[PBE] BaCd2Sb2 in P-3m1, #164, on the lattice of SrCd2Sb2: theoretical band gap = 0.00 eV